Simulation summary

## C2NbW [P31m]
r²SCAN results
basal-plane ρ_e-ph at 300 K: 43.73 μΩ·cm
phonon-limited electrical resistivity ρ_c at 300 K: 87.70 μΩ·cm
electron-phonon coupling strength λ: 0.648
conduction-electron mean free path at 300 K: 3.823 nm

## GeK4Se2SnTe2 [Pm]
HISS results
m_e*: 0.35 mₑ

## Li7O6Ta [R3], -2.25% equibiaxial strain in (11-20), other strain components zero
GGA-PBEsol results
lowest zone-center optical phonon frequency (negative if imaginary): 185.4 1/cm
average electronic part of the relative permittivity: 3.496
direction-averaged n(0): 1.870

## Ni2PtSe6 [R-3]
r2SCAN+rVV10 results
formation energy from the elements: -0.37 eV per atom

## Al4LaTi5 [P4/mmm]
r²SCAN results
mean density of states in a window of roughly ±0.2 eV centred on E_F: 1.000 states/eV per atom

## CdMgS4Zn2 [I-42m]
WC results
m_e*: 0.18 mₑ

## AlMo2Nb [Ama2], in the WMo2Al lattice
r²SCAN results
calculated band-gap energy: 0.00 eV

## CaO8Sc4Sr [F-43m], ε_biax = +0.75% in the (110) plane
rigid-ion Morse (force field) results
remark: without LO-TO splitting
highest phonon wavenumber at q = 0 (without LO–TO splitting): 785 1/cm